First-principles data

dielectric-dependent PBE0 predicts that amorphous Si0.6Al0.4O1.8 on monolayer MoS2 (remark: a learned potential made the glass; this method failed its lab check) has a theoretical energy gap of the insulator of 8.709 eV.